Simulation summary

crystal	symmetry	case	theory	remark	result	observed
tetragonal Al1 Mn1 Mo1	#107	-	PBEsol	-	electronic density of states near the Fermi level (within about 0.2 eV) 0.458 states/eV per atom; mean magnitude of the group velocity on the Fermi surface 3.404 10⁵ m/s	-
rock-salt HgS	Fm-3m	at 4 GPa	PBE	-	electronic density of states near the Fermi level (within about 0.2 eV) 0.425 states/eV per atom; mean magnitude of the group velocity on the Fermi surface 5.411 10⁵ m/s	-
rhombohedral Ca1 Hf1 La2 Zn4	#166	+2% uniaxial deformation along [0001]	PBE	-	electronic density of states near the Fermi level (within about 0.2 eV) 0.976 states/eV per atom; total energy per atom referenced to zero strain 2.431 meV atom⁻¹; uniaxial stress (+ tensile, − compressive) 1.549 GPa	-
hexagonal Mo1 N2 Ti1	#187	biaxial ε∥ = -0.5%, (0001) plane	TPSS	-	electronic density of states near the Fermi level (within about 0.2 eV) 0.510 states/eV per atom	-
rhombohedral Au4 Li1	#166	-	PBEsol	-	electronic density of states near the Fermi level (within about 0.2 eV) 0.283 states/eV per atom	-
tetragonal Al2 Ni1 Ta1	#139	-	WC	-	electronic density of states near the Fermi level (within about 0.2 eV) 0.867 states/eV per atom; mean magnitude of the group velocity on the Fermi surface 2.577 10⁵ m/s	-
CdI2-type iron dibromide	-	-0.5% uniaxial deformation along [11-20]	rev-vdW-DF2	-	electronic density of states near the Fermi level (within about 0.2 eV) 0.934 states/eV per atom; mean magnitude of the group velocity on the Fermi surface 1.238 10⁵ m/s; spin polarization near EF -100 %; largest local magnetic moment (spin contribution) 3.450 Bohr magnetons; total energy per atom referenced to zero strain 0.110 meV atom⁻¹; uniaxial stress (+ tensile, − compressive) -0.293 GPa	unstrained FeBr2 (P-3m1): ordered moment 4.2 μB (for Fe, 4.2 K)
monoclinic Au1 H2 Na1 O2	#6	in the NaAgH2O2 lattice	PBE+D4	-	electronic density of states near the Fermi level (within about 0.2 eV) 0.121 states/eV per atom	-
trigonal N2 Nb1 V1	#156	biaxial ε∥ = +1%, (0001) plane	PBE	-	electronic density of states near the Fermi level (within about 0.2 eV) 0.416 states/eV per atom; total energy per atom referenced to zero strain 3.745 meV atom⁻¹; average in-plane stress (tensile positive) 6.203 GPa	-
hexagonal Au1 In3 Ni4	#187	P = 5 GPa	PBEsol	-	electronic density of states near the Fermi level (within about 0.2 eV) 1.078 states/eV per atom; spin polarization near EF -57.05 %; largest local magnetic moment (spin contribution) 0.627 Bohr magnetons	-
monoclinic Ag1 Co5 Cu2	#6	biaxial ε∥ = +1.6%, (100) plane	PBE	-	electronic density of states near the Fermi level (within about 0.2 eV) 1.048 states/eV per atom; spin polarization near EF -72.61 %; largest local magnetic moment (spin contribution) 1.734 Bohr magnetons; total energy per atom referenced to zero strain 4.755 meV atom⁻¹; average in-plane stress (tensile positive) 3.858 GPa	-
CuZn3O4	Cm	-	PBEsol	-	electronic density of states near the Fermi level (within about 0.2 eV) 0.392 states/eV per atom; spin polarization near EF -54.03 %; largest local magnetic moment (spin contribution) 0.532 Bohr magnetons	-
tetragonal Ag2 As2 Sr1	#129	-	WC	-	electronic density of states near the Fermi level (within about 0.2 eV) 0.303 states/eV per atom	-
Ta3NbC4	Pmm2	+1.5% uniaxial strain along [001]	LDA	-	electronic density of states near the Fermi level (within about 0.2 eV) 0.802 states/eV per atom; total energy per atom referenced to zero strain 3.665 meV atom⁻¹; uniaxial stress (+ tensile, − compressive) 6.963 GPa	-
hexagonal Ge1 Ni4 Sn1	#187	P = 7.5 GPa	LAK	-	electronic density of states near the Fermi level (within about 0.2 eV) 0.591 states/eV per atom	-
orthorhombic Ca1 Fe1 O1 S1	#47	-	PBE	-	electronic density of states near the Fermi level (within about 0.2 eV) 0.493 states/eV per atom; mean magnitude of the group velocity on the Fermi surface 3.307 10⁵ m/s; spin polarization near EF -71.19 %; largest local magnetic moment (spin contribution) 2.896 Bohr magnetons	-
Zr2AlC MAX phase	-	biaxial ε∥ = -2%, (0001) plane	LDA	-	electronic density of states near the Fermi level (within about 0.2 eV) 0.369 states/eV per atom	-
Mo2ZrTiN4	Pmm2	on the lattice of Cr2ZrTiN4	PBEsol	-	electronic density of states near the Fermi level (within about 0.2 eV) 0.549 states/eV per atom	-
tetragonal In2 N4 Sc1 Y1	#139	-	PBE	doubtful	electronic density of states near the Fermi level (within about 0.2 eV) 0.010 states/eV per atom	-
orthorhombic C1 Si1 Sn1 Ta1	#25	-	r2SCAN+rVV10	-	electronic density of states near the Fermi level (within about 0.2 eV) 0.512 states/eV per atom; mean magnitude of the group velocity on the Fermi surface 3.887 10⁵ m/s	-
orthorhombic Co2 Pt1 Rh1	#65	-	PBE	-	electronic density of states near the Fermi level (within about 0.2 eV) 1.347 states/eV per atom; mean magnitude of the group velocity on the Fermi surface 3.067 10⁵ m/s; spin polarization near EF -45.42 %; largest local magnetic moment (spin contribution) 1.865 Bohr magnetons; direction-averaged Drude plasma frequency 6.496 eV; direction-averaged resistivity scaling figure of merit (ρ0λ) 5.469 10⁻¹⁶ Ω m²	-
orthorhombic Au1 Ge3 La2 Si3	#38	-	PBEsol	-	electronic density of states near the Fermi level (within about 0.2 eV) 0.274 states/eV per atom	-
orthorhombic Ca2 Cl5 Hf2 Si1	#71	-	SCAN	doubtful	electronic density of states near the Fermi level (within about 0.2 eV) 0.213 states/eV per atom	-
tetragonal Bi1 I2	#139	-	r2SCAN+D3(BJ)	-	electronic density of states near the Fermi level (within about 0.2 eV) 0.551 states/eV per atom; mean magnitude of the group velocity on the Fermi surface 5.295 10⁵ m/s	-
FeB-type manganese monoboride	-	-1% uniaxial deformation along [100]	PBE	-	electronic density of states near the Fermi level (within about 0.2 eV) 0.496 states/eV per atom; spin polarization near EF 26.79 %; largest local magnetic moment (spin contribution) 1.921 Bohr magnetons; total energy per atom referenced to zero strain 0.921 meV atom⁻¹; uniaxial stress (+ tensile, − compressive) -3.369 GPa	-
CdAl4	R-3m	+2% uniaxial strain along [11-20]	PBE	doubtful	electronic density of states near the Fermi level (within about 0.2 eV) 0.419 states/eV per atom	-
tetragonal Nb1 O6 Sr2 Ti1	#123	+2.4% uniaxial deformation along [110]	PBEsol	-	electronic density of states near the Fermi level (within about 0.2 eV) 0.194 states/eV per atom; total energy per atom referenced to zero strain 5.093 meV atom⁻¹; uniaxial stress (+ tensile, − compressive) 5.694 GPa	-
hexagonal Al1 In3	#187	-	LDA (VWN)	-	electronic density of states near the Fermi level (within about 0.2 eV) 0.464 states/eV per atom	-
monoclinic B8 Cr1 Fe1	#10	-	rSCAN	-	electronic density of states near the Fermi level (within about 0.2 eV) 0.114 states/eV per atom	-
monoclinic Ge4 Ir1 Pt3	#6	in the IrPt3Si4 lattice	PBEsol	-	electronic density of states near the Fermi level (within about 0.2 eV) 0.241 states/eV per atom	-
cubic Fe1 Mn1 Ni6	#225	-	PBE	-	electronic density of states near the Fermi level (within about 0.2 eV) 0.715 states/eV per atom; spin polarization near EF -38.34 %; largest local magnetic moment (spin contribution) 3.228 Bohr magnetons	-
L10 NiFe	#123	-	LDA	-	electronic density of states near the Fermi level (within about 0.2 eV) 0.680 states/eV per atom; mean magnitude of the group velocity on the Fermi surface 4.220 10⁵ m/s; spin polarization near EF -35.86 %; largest local magnetic moment (spin contribution) 2.527 Bohr magnetons	Fe0.5Ni0.5 (alloy, Fm-3m): ordered moment 2.6 μB (for Fe, neutron diffraction and magnetometry)